r²SCAN gives CaCu<sub>3</sub>Ga<sub>2</sub>Sb<sub>2</sub>O<sub>12</sub> [Pn-3] a gap slope with pressure of 6.5 meV/GPa, a calculated gap slope with log volume of -1.34 eV, a calculated least direct gap slope with log volume of -7.72 eV, a log moment slope with log volume of 0.04 and a hydrostatic bulk modulus of 208 GPa.
r²SCAN+rVV10 predicts that TlSn<sub>2</sub>Br<sub>5</sub> [I4/mcm] has a gap slope with pressure of -73.0 meV/GPa, a calculated gap slope with log volume of 1.35 eV, a calculated least direct gap slope with log volume of 2.44 eV and a hydrostatic bulk modulus of 18.6 GPa.
r²SCAN gives CrAsSe [P2<sub>1</sub>3] a gap slope with pressure of 37.2 meV/GPa, a calculated gap slope with log volume of -3.32 eV, a calculated least direct gap slope with log volume of -2.68 eV, a log moment slope with log volume of 0.50 and a hydrostatic bulk modulus of 89.2 GPa.
r²SCAN+rVV10 predicts that C<sub>9</sub>H<sub>12</sub>Cl<sub>2</sub>N<sub>4</sub> [P-1] has a gap slope with pressure of -96.4 meV/GPa, a calculated gap slope with log volume of 1.28 eV, a calculated least direct gap slope with log volume of 1.29 eV and a hydrostatic bulk modulus of 13.3 GPa.
r²SCAN predicts that green phase BaSm<sub>2</sub>CuO<sub>5</sub> (remark: 4f levels left out; 4f moments left out) has a gap slope with pressure of 0.8 meV/GPa, a calculated gap slope with log volume of -0.10 eV, a calculated least direct gap slope with log volume of 0.14 eV, a log moment slope with log volume of 0.05 and a hydrostatic bulk modulus of 124 GPa.
r²SCAN predicts that KBa3IrO6 [R-3c] has a gap slope with pressure of -16.0 meV/GPa, a calculated gap slope with log volume of 1.27 eV, a calculated least direct gap slope with log volume of 1.16 eV, a log moment slope with log volume of 0.14 and a hydrostatic bulk modulus of 79.7 GPa.
r²SCAN+rVV10 predicts that CeHg3Se2F6 [C2/m] has a gap slope with pressure of -46.6 meV/GPa, a calculated gap slope with log volume of 2.54 eV, a calculated least direct gap slope with log volume of 2.03 eV and a hydrostatic bulk modulus of 54.5 GPa.
r²SCAN+U predicts that MgV<sub>4</sub>O<sub>8</sub> [Pm] has a gap slope with pressure of 17.8 meV/GPa, a calculated gap slope with log volume of -2.07 eV, a calculated least direct gap slope with log volume of -0.59 eV, a log moment slope with log volume of 0.13 and a hydrostatic bulk modulus of 116 GPa.
r²SCAN predicts that Al<sub>2</sub>S<sub>3</sub> [Cc] has a gap slope with pressure of -85.4 meV/GPa, a calculated gap slope with log volume of 3.25 eV, a calculated least direct gap slope with log volume of 3.25 eV and a hydrostatic bulk modulus of 38.1 GPa.
r²SCAN predicts that SrAl<sub>2</sub>C<sub>2</sub> [P-3m1] has a gap slope with pressure of -0.2 meV/GPa, a calculated gap slope with log volume of 0.02 eV, a calculated least direct gap slope with log volume of 0.47 eV and a hydrostatic bulk modulus of 122 GPa.
r²SCAN gives KLaP<sub>4</sub>O<sub>12</sub> [P2<sub>1</sub>] a gap slope with pressure of 127 meV/GPa, a calculated gap slope with log volume of -5.43 eV, a calculated least direct gap slope with log volume of -5.34 eV and a hydrostatic bulk modulus of 42.9 GPa.
r²SCAN+rVV10 predicts that Cd<sub>2</sub>SnAs<sub>4</sub> [Pnma] has a gap slope with pressure of 35.2 meV/GPa, a calculated gap slope with log volume of -1.69 eV, a calculated least direct gap slope with log volume of -1.98 eV and a hydrostatic bulk modulus of 48.1 GPa.